monoclinic HfO2 in P21/c, interstitial Mo, net spin 1 μB at charge -1 and 0 μB at charge -2 by r2SCAN → mass-weighted structural difference ΔQ = (Σ m_i ΔR_i²)^½ between charge states -1 and -2 5.30 amu^½ Å, max. atomic displacement, -1/-2 0.28 angstrom